Simulation summary

| crystal | symmetry | case | functional | result |
|---|---|---|---|---|
| ordered GeS0.2Te0.8 | I4/mmm | at 2 GPa | PBE | cell length a 4.138 Å; lattice parameter c 29.16 Å; theoretical density 6.025 g cm⁻³; mean NN distance 2.829 Å; minimum first-shell distance around S 2.646 Å; longest S–X distance (X = first-shell neighbor) 2.926 Å |
| W3MoS8 | P-6m2 | +2.4% uniaxial strain along [0001] | GFN1-xTB (tight binding) | atomic volume 17.5 Å^3/atom |
| FeNi2Zn | Pmmm | - | PBE | atomic volume 11.8 Å^3/atom |
| LaB6 | Pm-3m | - | PBE | frequency of the lowest Γ-point optical mode (negative values denote imaginary frequencies) 181.6 cm-1 |
| Al2YLaO6 | P4/mmm | - | HSE06@PBE | calculated band-gap energy 4.85 eV |
| ordered AlAs0.4Sb0.6 | I-4m2 | - | SevenNet-l3i5 (machine-learned potential) | elastic stiffness constant C44 25.91 GPa |
| ScFe3O6 | R3 | - | vdW-DF-cx | magnetization M 0.50 μ_B/atom |
| GdAgPb | P63/mmc | - | PET-OMat-S (machine-learned potential) | frequency of the lowest Γ-point optical mode (negative values denote imaginary frequencies) -65.87 cm-1 |